First-principles data

Crystal; Symmetry; Case; Theory; Remark; Result
rhombohedral Pb₂ZrTiO₆ (lead zirconate titanate 50/50); R3m, #160; C(O), on the 9b site with 1 Zr + 1 Ti + 1 Pb neighbours at a mean 2.19 Å; DFT-HSE06; the host's gap is unsure; "transition level (4+/2-) above Ev 2.33 eV; transition level (4+/2-) below Ec 1.60 eV"
first transition state in the aqueous cleavage of the Si-N bond of SiH(NH2)2-NHSiH3 (a cluster model of hydrogen-rich nitride or polysilazane) by OH⁻; -; "3 further explicit waters, etchant at 1 mol/L, associative path; at this point: Si-O forms"; B3LYP-D4/C-PCM; -; "Si(central)–N(leaving) bond length 1.734 Å; imaginary-mode frequency νi (magnitude) 113 1/cm; incipient Si–O bond length 2.528 Å; ∠(forming bond, bond to LG) 81 deg"
InGaZnO4; P2/m; vacancy of In next to a vacancy of O, Ga and Zn ordered in rows, charge 0, spin 1/2, on the In site with 6 O at a mean 2.19 Å and the O site with 3 In and 1 Zn at a mean 2.12 Å, about Cs symmetry, nucleus: In with 6 O at 2.12 to 2.28 Å, 3.99 Å from the atom with the most spin, mean of 2 alike; DD-PBE0 on HSE06 geometries; the isotropic part lacks core polarization; "Fermi contact hyperfine parameter a of ¹¹⁵In -2.88 MHz; ¹¹⁵In anisotropic HF coupling A_aniso (A∥ = A_iso + 2A_aniso) 0.25 MHz"
bare Cu(111); -; ordered monolayer of the carboxylic acid C19H38O2 (R-COOH → RCOO* + ½ H2, R = octadecyl), 4.55 molecules per nm², 1 per cell; rev-vdW-DF2; "this kind of calculation missed its lab check; such tilts were far too large"; angle between the chain axis and the surface normal 40 deg